Simulation summary

Within r²SCAN, CaLaCuGe3 [Fmmm] is found to have a density of states at the Fermi level of 0.39 per eV per atom. Within r²SCAN, Sr2Pt3Zn4Ga [P-4m2] is found to have a density of states at the Fermi level of 0.41 per eV per atom. Within r²SCAN, Ca4Mg3Ag [P4/mmm] is found to have a density of states at the Fermi level of 0.79 per eV per atom. Within r²SCAN, Co3PtAl4 [#123] is found to have a density of states at the Fermi level of 0.22 per eV per atom.